First-principles data

* EtSH adsorbed on fluorinated monoclinic ZrO2(001), with 7.5 bridging F per nm², molecularly adsorbed at 0.93 per nm²: r2SCAN+rVV10 shortest bond from adsorbate S to surface Zr 2.79 Å, shortest hydrogen bond (S-H···O, from the adsorbate's H to the acceptor) 2.05 Å, largest change in S-H bond length on adsorption 0.011 Å
* ethanethiol molecule adsorbed on the clean (100) surface of ZrN, molecularly adsorbed at 0.73 per nm²: r2SCAN+rVV10 shortest bond from adsorbate S to surface Zr 2.82 Å, largest change in S-C bond length on adsorption 0.014 Å, largest change in S-H bond length on adsorption 0.010 Å